Simulation summary

Compound, Case, Method, "Mean distance from N to 3 Si neighbours (for the defect's N, 64-site cell, one k-point) [Å]"
elemental silicon (Si), "nitrogen–bismuth complex (NSi–BiSi), charge state 0, C_3v symmetry", RPBE at r²SCAN's lattice, 1.858